Calculated properties

crystal; symmetry; method; remark; result
AgV2S4; P3m1; r2SCAN+rVV10; -; "largest site-resolved magnetic moment 0.76 μB; saturation magnetic polarisation Js 0.00 T; modulus of the electron spin polarization P(EF) 0.00 %; energy gain of the FM state over the most stable alternative spin configuration -23 meV per magnetic atom"
O3SiV; C2/c; r2SCAN+U; -; "largest site-resolved magnetic moment 2.25 μB; saturation magnetic polarisation Js 0.00 T; energy gain of the FM state over the most stable alternative spin configuration -146 meV per magnetic atom"
Y6RuO12; R-3; r²SCAN; the magnetic order is undecided; "largest site-resolved magnetic moment 1.10 μB; saturation magnetic polarisation Js 0.09 T; energy gain of the FM state over the most stable alternative spin configuration 1 meV per magnetic atom"
Fe2Co3Ga; P-3m1; r²SCAN; -; "largest site-resolved magnetic moment 3.04 μB; saturation magnetic polarisation Js 1.70 T; modulus of the electron spin polarization P(EF) 68 %; energy gain of the FM state over the most stable alternative spin configuration 108 meV per magnetic atom"
CuF4Na2; P21/c; HSE; the magnetic order is undecided; "largest site-resolved magnetic moment 0.82 μB; saturation magnetic polarisation Js 0.13 T; energy gain of the FM state over the most stable alternative spin configuration 0.0 meV per magnetic atom"
Ba5BiIr4O18; P1; r²SCAN; the magnetic order is undecided; "largest site-resolved magnetic moment 0.97 μB; saturation magnetic polarisation Js 0.03 T; energy gain of the FM state over the most stable alternative spin configuration -75 meV per magnetic atom"
AuCa7F48Nb8; P-1; r²SCAN; the magnetic order is undecided; "largest site-resolved magnetic moment 0.46 μB; saturation magnetic polarisation Js 0.07 T; modulus of the electron spin polarization P(EF) 100 %; energy gain of the FM state over the most stable alternative spin configuration 1 meV per magnetic atom"
In2OY4; P21/m; r²SCAN; the magnetic order is undecided; "largest site-resolved magnetic moment 0.04 μB; saturation magnetic polarisation Js 0.02 T; modulus of the electron spin polarization P(EF) 32 %"
GdIS; Pmmn; r2SCAN+rVV10; -; "largest site-resolved magnetic moment 6.97 μB; saturation magnetic polarisation Js 0.00 T; energy gain of the FM state over the most stable alternative spin configuration -3 meV per magnetic atom"
FeIrO6Sr2; P-1; r²SCAN; -; "largest site-resolved magnetic moment 3.80 μB; saturation magnetic polarisation Js 0.67 T; modulus of the electron spin polarization P(EF) 100 %; energy gain of the FM state over the most stable alternative spin configuration 26 meV per magnetic atom"
Cu2Gd; Imma; r²SCAN; -; "largest site-resolved magnetic moment 7.12 μB; saturation magnetic polarisation Js 0.00 T; modulus of the electron spin polarization P(EF) 0.00 %; energy gain of the FM state over the most stable alternative spin configuration -6 meV per magnetic atom"
Bi31OsO32Se16; P4mm; r²SCAN; -; "largest site-resolved magnetic moment 2.89 μB; saturation magnetic polarisation Js 0.00 T; energy gain of the FM state over the most stable alternative spin configuration -6 meV per magnetic atom"
Co4MnSi2V; R-3m; r²SCAN; -; "largest site-resolved magnetic moment 3.27 μB; saturation magnetic polarisation Js 1.05 T; modulus of the electron spin polarization P(EF) 100 %; energy gain of the FM state over the most stable alternative spin configuration 54 meV per magnetic atom"
O7W2Y2; C2/m; r2SCAN+U; the magnetic order is undecided; "largest site-resolved magnetic moment 1.46 μB; saturation magnetic polarisation Js 0.00 T; energy gain of the FM state over the most stable alternative spin configuration -7 meV per magnetic atom"
Fe8TaO4(PO4)7; P1; r2SCAN+U; -; "largest site-resolved magnetic moment 3.86 μB; saturation magnetic polarisation Js 0.00 T; energy gain of the FM state over the most stable alternative spin configuration -16 meV per magnetic atom"
Mn3Ga4; C2/m; r²SCAN; the magnetic order is undecided; "largest site-resolved magnetic moment 3.47 μB; saturation magnetic polarisation Js 0.00 T; modulus of the electron spin polarization P(EF) 0.00 %"
CuO32Sn4Sr23; P2/m; r2SCANh; the magnetic order is undecided; "largest site-resolved magnetic moment 0.68 μB; saturation magnetic polarisation Js 0.01 T"
Hg11Mg4Se16Ti; I-42m; r2SCAN+rVV10; the magnetic order is undecided; "largest site-resolved magnetic moment 1.24 μB; saturation magnetic polarisation Js 0.02 T; modulus of the electron spin polarization P(EF) 82 %; energy gain of the FM state over the most stable alternative spin configuration 3 meV per magnetic atom"
RhV; Cmmm; r²SCAN; -; "largest site-resolved magnetic moment 0.54 μB; saturation magnetic polarisation Js 0.00 T; modulus of the electron spin polarization P(EF) 0.00 %; energy gain of the FM state over the most stable alternative spin configuration -5 meV per magnetic atom"
FeMg14O32Si8Sn; P-1; r2SCAN+U; the magnetic order is undecided; "largest site-resolved magnetic moment 3.50 μB; saturation magnetic polarisation Js 0.08 T; energy gain of the FM state over the most stable alternative spin configuration 0.0 meV per magnetic atom"
FePt2Cu; P4/mmm; r²SCAN; -; "largest site-resolved magnetic moment 3.50 μB; saturation magnetic polarisation Js 0.00 T; modulus of the electron spin polarization P(EF) 0.00 %; energy gain of the FM state over the most stable alternative spin configuration -141 meV per magnetic atom"
NSc4Si2; Immm; r²SCAN; -; "largest site-resolved magnetic moment 0.11 μB; saturation magnetic polarisation Js 0.09 T; modulus of the electron spin polarization P(EF) 5 %; energy gain of the FM state over the most stable alternative spin configuration 6 meV per magnetic atom"
AlCo5Fe2; Pbam; r²SCAN; -; "largest site-resolved magnetic moment 2.97 μB; saturation magnetic polarisation Js 1.78 T; modulus of the electron spin polarization P(EF) 46 %; energy gain of the FM state over the most stable alternative spin configuration 140 meV per magnetic atom"
HoNi2Si3; I4/mmm; r²SCAN; "4f moments left out; the magnetic order is undecided"; "largest site-resolved magnetic moment 0.37 μB; saturation magnetic polarisation Js 0.00 T; modulus of the electron spin polarization P(EF) 0.00 %; energy gain of the FM state over the most stable alternative spin configuration -1 meV per magnetic atom"